In experiments on TiN (Fm-3m), the C44 is 163 GPa (cubic), the Poisson's ratio is 0.25, the longitudinal speed of sound is 9.4 km/s (Brillouin scattering), the transverse speed of sound is 5.72 km/s (Brillouin scattering) and the Debye temperature is 636 K (rock-salt (B1)). TiN was studied in LDA, where its elastic modulus C44 equals 177.7 GPa, its Voigt-Reuss-Hill Poisson ratio ν_VRH equals 0.232, its longitudinal acoustic velocity (polycrystalline average) equals 10.42 km s⁻¹, its S-wave velocity of the polycrystalline material equals 6.160 km s⁻¹ and its Debye temperature from elastic wave velocities equals 971.6 K.
Within MACE-MPA-0 (machine-learned potential), ordered NiGe0.25Si0.75 (R3) is found to have a bulk modulus of 174 GPa.
Pt6PbSi2 (P-62m) was studied in PBE (remark: doubtful: it includes the strain energy of another functional's geometry), where its E_form equals -0.27 eV per atom.
Within RPBE, MgBi2TiO6 (R3) (biaxially strained by -1.6% in the (0001) plane) is found to have a conduction-band effective mass of 0.92 m_0.
A free-standing 2D crystal of SnO was studied in PBE, where its E_vac − E_CBM equals 2.05 eV.
Within PET-OMat-S (machine-learned potential), anatase-type SnO2 (I41/amd) (uniaxially strained by -2% along [110]) is found to have an energy difference ΔE with respect to the unstrained lattice of 1.908 meV atom⁻¹ and a σ (uniaxial, tension positive) of -2.091 GPa.
Li3PS4 (I-42m) (uniaxially strained by -2% along [110]) was studied in HSE06@PBE, where its computed E_g equals 3.99 eV.
Within SevenNet-0 (machine-learned potential), HfTi2Nb3N6 (C2/m) (remark: without LO-TO splitting) is found to have an ω_max(Γ) of 564 1/cm.
Within MACE-MPA-0 (machine-learned potential), Na2Li2OSe (R-3m) is found to have a lowest Γ-point phonon frequency excluding acoustic modes (imaginary reported as negative) of -222.7 1/cm.
tetragonal CsReO4 (I41/amd) was studied in HSE06@PBE, where its computed E_g equals 5.85 eV.
ordered Si2.5Ge0.5C2 (Cm) was studied in PET-OMAD-S (machine-learned potential), where its G_VRH equals 128.7 GPa and its E_VRH equals 309.5 GPa.
Within PET-OMat-S (machine-learned potential), RbBa2PCl2 (P-6m2) is found to have a bulk modulus of 23 GPa.
Within PBE, a free-standing 2D crystal of GeSb2Te4 is found to have a length of lattice vector a of 4.266 Å, a mean distance to the closest neighbouring atom of 2.988 Å and a geometric thickness (center to center of the outermost atoms) of 11.15 Å.
Within PBE+D3(BJ), WMoSe2Te2 (P3m1) (biaxially strained by +1.5% in the (0001) plane) is found to have a reciprocal of the direction-averaged inverse hole effective mass of 0.918 m_0, an energy difference ΔE with respect to the unstrained lattice of 5.489 meV atom⁻¹ and a direction-averaged in-plane stress σ_ip (positive for tension) of 2.696 GPa.
Within LAK, BaSrHf2S6 (P-6m2) is found to have a computed E_g of 0.44 eV.
Ga2AlSb3 (P63mc) was studied in PW91 (remark: doubtful: the gap is so narrow that the bands may be inverted), where its conduction-band effective mass equals 0.02 m_0.
Within PBEsol, HfVO4 (Cmmm) (uniaxially strained by +1.5% along [001]) is found to have a computed E_g of 0.00 eV.
Within r2SCAN+rVV10, W3MoO12 (P4) (-1% biaxial strain in the (001) plane) is found to have a volume per atom of 13.1 Å³/atom.
Within PBE, CdZn2S3 (P3m1) is found to have a conduction-band effective mass of 0.16 m_0.
InAlNSb (P3m1) (uniaxially strained by +2% along [0001]) was studied in LDA, where its average DOS within approximately ±0.2 eV of the Fermi level equals 0.250 states/eV per atom and its σ (uniaxial, tension positive) equals 2.529 GPa.
As measured, unstrained CuI (F-43m) has a band gap of 3.1 eV (approximate value). Within PBEsol0, wurtzite CuI (P63mc) (+1% uniaxial strain along [0001]) is found to have a computed lowest direct band-gap energy E_dir of 2.432 eV.
Pb3SeTe2 (P-3m1) was studied in optB88-vdW, where its volume per atom equals 33.9 Å³/atom.
Within GLLB-SC, a free-standing 2D crystal of SnS (remark: doubtful) is found to have a conduction-band effective mass of 0.18 m_0.
GaAl3P3As (R3m) (uniaxially strained by -1.2% along [0001]) was studied in LDA, where its reciprocal of the direction-averaged inverse hole effective mass equals 0.287 m_0, its energy difference ΔE with respect to the unstrained lattice equals 1.427 meV atom⁻¹ and its σ (uniaxial, tension positive) equals -1.803 GPa.